{"formula": "BaLaZn2Si2", "sg": "P-3m1", "case": "(11-20)-oriented surface, 6.4 Å film", "xc": "r2SCAN+SOC", "surface energy [J/m2]": 1.09}
{"formula": "Ti3WRu2", "sg": "P4/mmm", "case": "(110)-oriented surface, 8.7 Å film", "xc": "HSE", "remark": "doubtful: it includes the strain energy of another functional's geometry", "surface energy [J/m2]": 3.00}
{"formula": "Ti2WGe2", "sg": "P4/mbm", "case": "(100)-oriented surface, 13.2 Å film", "xc": "BEEF-vdW", "remark": "doubtful: it includes the strain energy of another functional's geometry", "surface energy [J/m2]": 2.14}
{"formula": "MgCdZnS3", "sg": "P63mc", "case": "(10-10) surface, 6.9 Å film", "xc": "r²SCAN", "surface energy [J/m2]": 0.77}
{"formula": "La2NiSn4", "sg": "Amm2", "case": "(010) surface, 11.3 Å film", "xc": "r²SCAN", "surface energy [J/m2]": 1.10}
{"formula": "TaAu", "sg": "P4/mmm", "case": "(110)-oriented surface, 12.2 Å film", "xc": "HSE", "remark": "doubtful: it includes the strain energy of another functional's geometry", "surface energy [J/m2]": 2.11}
{"formula": "Rb5H3Cl2", "sg": "C2/m", "case": "(010) surface, 8.7 Å film", "xc": "vdW-DF-cx", "remark": "doubtful: it includes the strain energy of another functional's geometry", "surface energy [J/m2]": 0.32}
{"formula": "beta-lanthanum disulphide", "case": "(100)-oriented surface, 4.0 Å film", "xc": "r²SCAN", "surface energy [J/m2]": 0.46}
{"formula": "Cs2KI3", "sg": "P-3m1", "case": "(10-10) surface, 13.6 Å film", "xc": "SevenNet-0 (machine-learned potential)", "surface energy [J/m2]": 0.13}
{"formula": "strontium monotelluride (SrTe)", "sg": "P6_3/mmc", "case": "(10-10)-oriented surface, 15.9 Å film", "xc": "PET-OMAD-S+D3(BJ) (machine-learned potential)", "surface energy [J/m2]": 0.72}
{"formula": "SrAu2Cu", "sg": "R-3m", "case": "(10-10)-oriented surface, 5.1 Å film", "xc": "r²SCAN", "surface energy [J/m2]": 0.92}
{"formula": "Y6In2C", "sg": "Fm-3m", "case": "(111) surface, 16.8 Å film", "xc": "r2SCAN+D3(BJ)-ATM+SOC", "remark": "doubtful: it includes the strain energy of another functional's geometry", "surface energy [J/m2]": 1.15}
{"formula": "InAlPAs", "sg": "Cm", "case": "(010)-oriented surface, 8.2 Å film", "xc": "HSE", "surface energy [J/m2]": 0.70}
{"formula": "AuAl", "sg": "I4/mcm", "case": "(101)-oriented surface, 10.5 Å film", "xc": "PET-MAD-S 1.6 (machine-learned potential)", "surface energy [J/m2]": 1.02}
{"formula": "AgCu2", "sg": "I4/mmm", "case": "(110)-oriented surface, 9.6 Å film", "xc": "rev-vdW-DF2", "remark": "doubtful: it includes the strain energy of another functional's geometry", "surface energy [J/m2]": 1.38}
{"formula": "zirconium titanate (ZrTiO4)", "sg": "C2/m", "case": "(001)-oriented surface, 21.7 Å film", "xc": "rigid-ion Morse (force field)", "surface energy [J/m2]": 2.50}
{"formula": "WV2O6", "sg": "P4_2/mnm", "case": "(001)-oriented surface, 17.2 Å film", "xc": "HSE", "remark": "doubtful: it includes the strain energy of another functional's geometry", "surface energy [J/m2]": 1.80}
{"formula": "Pt8Sb", "sg": "I4/mmm", "case": "(100) surface, 8.4 Å film", "xc": "SevenNet-0 (machine-learned potential)", "surface energy [J/m2]": 1.34}
{"formula": "TaWMo4", "sg": "Cmmm", "case": "(100)-oriented surface, 6.7 Å film", "xc": "PET-OMat-S (machine-learned potential)", "surface energy [J/m2]": 2.90}
{"formula": "CrPt3", "sg": "P6_3/mmc", "case": "(0001)-oriented surface, 6.7 Å film", "xc": "r2SCAN+rVV10", "surface energy [J/m2]": 2.11}
{"formula": "MoNiCu2", "sg": "P4mm", "case": "(110)-oriented surface, 3.7 Å film", "xc": "LDA", "remark": "doubtful: it includes the strain energy of another functional's geometry", "surface energy [J/m2]": 2.42}
{"formula": "Zr4CoAg", "sg": "P4/mmm", "case": "(110)-oriented surface, 6.8 Å film", "xc": "PET-OMat-S (machine-learned potential)", "surface energy [J/m2]": 1.50}
{"formula": "InAl2P2As", "sg": "Cm", "case": "(010)-oriented surface, 4.0 Å film", "xc": "PET-OMat-S (machine-learned potential)", "surface energy [J/m2]": 0.58}
{"formula": "V3Mn", "sg": "Fm-3m", "case": "(110)-oriented surface, 4.1 Å film", "xc": "r²SCAN", "surface energy [J/m2]": 2.88}
{"formula": "CsCrVCl6", "sg": "P312", "case": "(11-20)-oriented surface, 12.4 Å film", "xc": "BEEF-vdW", "remark": "doubtful: it includes the strain energy of another functional's geometry", "surface energy [J/m2]": 0.26}
{"formula": "Bi3GaO6", "sg": "P21/c", "case": "(001) surface, 4.1 Å film", "xc": "r²SCAN", "remark": "doubtful: the cell's symmetry or starting geometry may have kept it from a lower structure", "surface energy [J/m2]": 0.83}
{"formula": "Zr2AlSi2", "sg": "C2/c", "case": "(010)-oriented surface, 10.4 Å film", "xc": "optB88-vdW", "remark": "doubtful: it includes the strain energy of another functional's geometry", "surface energy [J/m2]": 1.76}
{"formula": "platinum (Pt)", "sg": "Fm-3m", "case": "(311)-oriented surface, 5.9 Å film", "expt.": "Pt (Fm-3m): mean surface energy 2.28 J/m² (at the melting point)", "xc": "HSE12s", "remark": "doubtful: it includes the strain energy of another functional's geometry", "surface energy [J/m2]": 1.78}
{"formula": "Nb2Ni", "sg": "I4/mcm", "case": "(100) surface, 6.2 Å film", "xc": "HSE", "remark": "doubtful: it includes the strain energy of another functional's geometry", "surface energy [J/m2]": 2.67}
{"formula": "Ti4AlGeN2", "sg": "P-6m2", "case": "(11-20) surface, 6.0 Å film", "xc": "r²SCAN", "surface energy [J/m2]": 2.14}
{"formula": "Ba4SSe3", "sg": "R-3m", "case": "(11-20)-oriented surface, 6.9 Å film", "xc": "SOGGA", "remark": "doubtful: it includes the strain energy of another functional's geometry", "surface energy [J/m2]": 0.73}
{"formula": "Nb2VWC3", "sg": "R3m", "case": "(11-20) surface, 7.7 Å film", "xc": "GGA-PBEsol", "surface energy [J/m2]": 3.23}